DFT results

Sr4SnTe5 in R-3m
functional: PBEsol
formation enthalpy: -1.4 eV per atom

ordered Mg0.375Zn0.625S0.875Se0.125 in P3m1
functional: PET-MAD-S 1.6 (machine-learned potential)
formation enthalpy: -1.2 eV per atom